First-principles data

- O-decorated Σ7(123) GB in W (interstitial position 1): r²SCAN GB excess volume 0.436 Å, specific GB resistivity γ 1.467 fΩ m²
- oxygen on Rh(111), after 1000 L of O2 at 250 K: kinetic Monte Carlo on r²SCAN (VASP, hop ceiling: 8) O adatom coverage 0.49 ML
- oxygen on a monolayer of Cu on Rh on Cu(111) at +2.7% strain: HSE06 (VASP, free layers: 2, layers: 4) adsorption energy of oxygen at a coverage of 1/4 ML -1.52 eV, differential O chemisorption energy (1/4 → 1/2 ML) -0.02 eV, work function at 1/4 ML relative to the clean surface 1.4 eV
- O2 on 1 ML Rh/Ru(0001) at an oxygen coverage of 3/4 ML: BEEF-vdW (VASP, free layers: 2, k points: 12, layers: 5) ΔE‡(O2 dissociation) 1.47 eV, E_ads(O2, dissociative) -0.43 eV, WF before O2 adsorption 6.65 eV
- Σ27(115) Cu GB with O_i in cavity 1: r²SCAN (our DFT code, on a learned potential's structure, coarse mesh) segregation energy normalized by the number of defects -0.87 eV
- As hopping along Ge(for Si²⁺)-NH(for O)-Si⁴⁺ at a Si(001)/SiO2 interface, model A (across 22: Si-O-Si 148°): HSE06 ΔE of the hop 1.16 eV
- oxygen on Mo_ML/W(110) exposed to 116 L O2 at 400 K: kinetic Monte Carlo on r²SCAN (VASP, hop ceiling: 3, lattice side: 72) O adatom coverage 0.78 ML
- a-Ti0.50(Si,Ge)0.50/Si0.5Ge0.5 contact sample 3 with interstitial S in the film (site 1, neighbors: 1 Ti, 3 Ge, 2 Si): r²SCAN (our DFT code, on VASP's structure) impurity segregation energy from the bulk -2.18 eV, ΔΦBn 0.064 eV
- Si-doped W Σ3(112) GB (substitution at the compact site): r²SCAN (our DFT code, on a learned potential's structure, grain ang: 16, mesh ang: 40, relaxed ang: 10) segregation energy normalized by the number of defects -0.4 eV, grain boundary energy per unit area 0.33 J m⁻²
- a Σ9(114) grain boundary in W with its roomy atom taken out: r²SCAN (our DFT code, on a learned potential's structure, grain ang: 18, mesh ang: 40, relaxed ang: 12) segregation energy normalized by the number of defects -3.44 eV
- a (10-13) grain boundary in Ru: r²SCAN (our DFT code, on a learned potential's structure) specific GB resistivity γ 0.316 fΩ m²
- oxygen adsorbed on Re(0001) after dosing 3 L O2 at 200 K: BEEF-vdW (VASP) adsorption energy of the last-adsorbed oxygen atoms -2.98 eV, adsorption energy averaged over all adsorbed O atoms -3.17 eV
- Σ19(331) GB in Cu: HSE06 (our DFT code, on a learned potential's structure, mesh ang: 22) grain boundary energy per unit area 0.792 J m⁻²
- indium impurity occupying silicon site 1 in plane 2, surrounded by 4 Si, at an amorphous Ti0.33Si0.67 contact on silicon (sample 2): r²SCAN (VASP, relaxed, k points: 4, spin orbit: False) impurity segregation energy from the bulk -0.45 eV, ΔΦBn 0.104 eV, dopant-induced volume change ΔV 10.2 Å^3
- Ga-on-Ge substitutional defect in the amorphous Ti0.62(Si,Ge)0.38 overlayer on Si0.5Ge0.5 (contact sample 4, site 6, neighbouring atoms: 7 Ti and 2 Si): HSE06 with spin–orbit coupling impurity segregation energy from the bulk -0.42 eV, ΔΦBn -0.02 eV
- Mo Σ11(332) GB + C (interstitial, site 1): LDA (VASP, on a learned potential's structure, mesh ang: 32) segregation energy normalized by the number of defects -2.26 eV
- Al for Si in plane 2 (site 3, with 1 Ti and 4 Si as neighbours) at a contact of amorphous Ti0.50Si0.50 on Si, sample 7: r²SCAN (our DFT code, on VASP's structure) impurity segregation energy from the bulk -1.15 eV, ΔΦBn 0.210 eV
- O2 on Os(0001), with oxygen at 1/4 ML: r²SCAN (VASP) ΔE‡(O2 dissociation) 0.00 eV, E_ads(O2, dissociative) -4.00 eV, WF before O2 adsorption 5.22 eV
- Σ3(112) grain boundary in Mo with a vacancy at the compressed site (4-fold supercell): r²SCAN (our DFT code, on a learned potential's structure, mesh ang: 32) segregation energy normalized by the number of defects -0.502 eV, grain boundary energy per unit area 1.538 J m⁻²
- Si0.5Ge0.5/amorphous Ni0.50(Si,Ge)0.50 interface (sample 4) with P in place of Si at site 1 of layer 2 (neighboring atoms: 3 Ge and 1 Si): a tunnelling model on HSE06 with spin–orbit coupling log₁₀[ρc/(Ω cm²)] -9.03
- B_Si at the a-Ti0.50Si0.50/Si contact (sample 16, plane 1, site 1, neighbours: 2 Ti, 4 Si): r²SCAN dopant-induced volume change ΔV -7.20 Å^3, residual energy following removal of the dopant impurity -0.00016 eV, unrecovered volume change after removing the dopant (magnitude) 0.19 Å^3
- interfacial H diffusion step along O-Si⁴⁺-O in thick Si(001)/SiO2 (model D, site 16, θ(Si-O-Si) = 131°, 139°): HSE06 E_f (relative to the atom in c-Si) -0.02 eV, ΔE of the hop 0.600 eV, diffusion barrier 1.21 eV
- (10-13) GB in Ru with S inserted in interstice 1: HSE06 (our DFT code, on a learned potential's structure, coarse mesh) segregation energy normalized by the number of defects -1.02 eV
- one Si atom moving along the O-Sn-O linkage, where tin substitutes for Si⁴⁺, around site 18 at the interface between (110) silicon and SiO2 (model D, Si-O-Si angles 130° and 127°): HSE06 E_f (relative to the atom in c-Si) 2.06 eV, ΔE of the hop 0.280 eV